Simulation summary

With harmonic transition-state theory on RPBE//rev-vdW-DF2, we obtain for the reaction MoCp(CO)2(NO)* → MoCp(CO)(NO)* + CO* on Mo(321) precovered with 10.8 H per nm² (slab area 1.67 × 10⁻¹⁴ cm² per cell) (remark: may be too fast, as any rise to the separated fragments isn't counted) a log₁₀ of the reaction probability per gas-surface collision at 300 °C, without blocking by the layer of -0.1. Calculations on the SiH3Cl* → SiH3* + Cl* step on Si-terminated NiSi2(111) at a CH2CHCH2 precoverage of 5.2 nm⁻² (slab area 1.15 × 10⁻¹⁴ cm² per cell) with harmonic transition-state theory on r2SCAN+rVV10//rev-vdW-DF2 (remark: the same calculation in rev-vdW-DF2 missed its lab check on clean surfaces' barriers; the layer has a lower arrangement that the search missed; the surface itself rearranges; the layer rearranges into a higher form than its reference, and a lower one may exist; the search may have missed a lower arrangement of the layer; only an estimate, as no saddle converged) yield a log₁₀ of the reaction probability per gas-surface collision at 300 °C, without blocking by the layer of -21.3. With harmonic transition-state theory on rev-vdW-DF2, we obtain for the reaction Rh(C2H4)2(acac)* → Rh(C2H4)(acac)* + C2H4* on Rh(111) precovered with 23.5 B per nm² (1.57 nm² cell, acac: acetylacetonate) (remark: this method missed its lab check on clean surfaces' barriers; the layer has a lower arrangement that the search missed; the surface itself rearranges; the search may have missed a lower arrangement of the layer; may be too fast, as any rise to the separated fragments isn't counted) a log10 γ at 300 °C, γ = reaction probability per gas-surface collision of 0.0. With harmonic transition-state theory on RPBE//rev-vdW-DF2, we obtain for the reaction Ni(acac)2* → Ni(acac)* + acac* on Ni/Si-terminated NiSi(111) precovered with 5.2 Cl per nm² (1.54 nm² cell, acac: acetylacetonate) (remark: the layer rearranges into a higher form than its reference, and a lower one may exist; the search may have missed a lower arrangement of the layer; a lower path may have been missed; any barrier to entering the layer is left out; the saddle is mainly another motion than the bond's breaking; may be too fast, as any rise to the separated fragments isn't counted; DFT didn't follow the whole path) a log₁₀ of the reaction probability per gas-surface collision at 300 °C, without blocking by the layer of -25.9. With harmonic transition-state theory on optB88-vdW//rev-vdW-DF2, we obtain for the reaction Cu(P(CH3)3)(Cp)* → Cu(P(CH3)3)* + (Cp)* on Al-terminated θ-CuAl2(001) precovered with 16.4 H per nm² (slab area 1.83 × 10⁻¹⁴ cm² per cell) (remark: the same calculation in rev-vdW-DF2 missed its lab check on clean surfaces' barriers; the saddle has no imaginary mode on a rigid slab; the surface itself rearranges; may include a further rebuilding of the surface; any barrier to entering the layer is left out; may be too fast, as any rise to the separated fragments isn't counted) a log₁₀ of the reaction probability per gas-surface collision at 300 °C, without blocking by the layer of 0.0. With harmonic transition-state theory on RPBE//rev-vdW-DF2, we obtain for SiH3N(CH3)2(ads) → SiH2N(CH3)2(ads) + H(ads) on Mo3Si(110) (Si termination, F precoverage 14.8 nm⁻²) (slab area 1.35 × 10⁻¹⁴ cm² per cell) (remark: the surface itself rearranges; counts from the reactant's rearranged layer; the top may be too high, as its layer is in a higher form than the reactant's; may include a further rebuilding of the surface; any barrier to entering the layer is left out; the saddle is mainly another motion than the bond's breaking; may be too fast, as any rise to the separated fragments isn't counted) a log₁₀ of the reaction probability per gas-surface collision at 300 °C, without blocking by the layer of -20.6. Calculations on the MoF5* → MoF4* + F* step on Si-terminated t-MoSi2(112) at a N(CH3)2 precoverage of 3.2 nm⁻² (slab area 1.24 × 10⁻¹⁴ cm² per cell) with harmonic transition-state theory on optB88-vdW//rev-vdW-DF2 (remark: the same calculation in rev-vdW-DF2 missed its lab check on clean surfaces' barriers; no saddle, as the path falls straight to the products; may be too fast, as any rise to the separated fragments isn't counted; further bonds break past the saddle) yield a log₁₀ of the reaction probability per gas-surface collision at 300 °C, without blocking by the layer of 0.0. Calculations on the reaction HI* → H* + I* on Ni-terminated δ-Ni2Si(100) (axes b < a < c) precovered with 6.7 I per nm² (slab area 1.05 × 10⁻¹⁴ cm² per cell) with harmonic transition-state theory on rev-vdW-DF2 (remark: this method missed its lab check on clean surfaces' barriers; the barrier may be too high, as the path starts above the reactants' lowest state; any barrier to entering the layer is left out; the saddle is mainly another motion than the bond's breaking) yield a log₁₀ of the reaction probability per gas-surface collision at 300 °C, without blocking by the layer of -0.3. With harmonic transition-state theory on RPBE//rev-vdW-DF2, we obtain for the reaction CH3CH(CH3)OH* → CH3C(CH3)OH* + H* on Ru(0001) precovered with 4.9 C2H5 per nm² (1.02 nm² cell) (remark: the layer has a lower arrangement that the search missed; the search may have missed a lower arrangement of the layer; may be too fast, as any rise to the separated fragments isn't counted) a log₁₀ of the reaction probability per gas-surface collision at 300 °C, without blocking by the layer of -26.2. Calculations on the reaction ScCp2Cl* → ScCp2* + Cl* on Al/Sc-terminated Al3Sc(111) precovered with 3.4 CH3CH(CH2)CH3 per nm² (2.03 nm² cell) with harmonic transition-state theory on RPBE//rev-vdW-DF2 (remark: the barrier may be too high, as the path starts above the reactants' lowest state; may be too fast, as any rise to the separated fragments isn't counted) yield a log₁₀ of the reaction probability per gas-surface collision at 300 °C, without blocking by the layer of -37.2. Calculations on the reaction Ir(cod)(Cp)* → Ir(cyclo[CCHCHCHCH])(cod)* + H* on Ir(111) precovered with 1.2 (Cp) per nm² (1.61 nm² cell, cod: 1,5-cyclooctadiene) with harmonic transition-state theory on rev-vdW-DF2 (remark: this method missed its lab check on clean surfaces' barriers; any barrier to entering the layer is left out; may be too fast, as any rise to the separated fragments isn't counted) yield a log₁₀ of the reaction probability per gas-surface collision at 300 °C, without blocking by the layer of 0.0. With harmonic transition-state theory on optB88-vdW//rev-vdW-DF2, we obtain for the reaction CoCp(CO)2* → CoCp(CO)* + CO* on Co/Si-terminated CoSi(100) precovered with 20.5 Co per nm² (slab area 1.56 × 10⁻¹⁴ cm² per cell) (remark: the same calculation in rev-vdW-DF2 missed its lab check on clean surfaces' barriers; no saddle was found on the path; may be too fast, as any rise to the separated fragments isn't counted) a log10 γ at 300 °C, γ = reaction probability per gas-surface collision of 0.0.